Calculated properties

| crystal | symmetry | system | theory | surface formation energy [J/m2] |
|---|---|---|---|---|
| hexagonal GaInZn₂O₅ | #194 | (101̄0) facet | DFT-r2SCAN | 1.08 |
| SnHf₂C MAX phase | #194 | (101̄2) facet | DFT-r2SCAN | 1.93 |